Computed values

| Crystal | Method | Remark | n-type barrier height [eV] | p-type barrier height [eV] |
|---|---|---|---|---|
| Cu(111)/Ga2AsP(100) [zincblende (110)] interface, fit 3 | r2SCAN+rVV10 with HSE06 band edges | this method failed a lab check: a barrier's change between two metals on one substrate | 1.04 | 0.719 |
| P42/mnm TaO2(100) on P3121 AlAsO4(01-12), fit 2 | r2SCAN+rVV10 with HSE06 band edges | this method failed a lab check: a barrier's change between two metals on one substrate | 2.02 | 4.21 |